Calculated properties

Within r2SCAN+rVV10, a neutral Cd interstitial in CdO (space group Pmmn) (24-atom cell) is found to have a theoretical energy gap between occupied and unoccupied states of 0.000 eV.
A neutral Ir-on-Sn antisite (Ir_Sn) in TiMnIrSn (space group F-43m, #216) (supercell of 32 atoms) was studied in LAK (remark: doubtful: the moment doesn't fit the electron count, so bands are partly filled on this k-mesh), where its theoretical energy gap between occupied and unoccupied states equals 0.000 eV.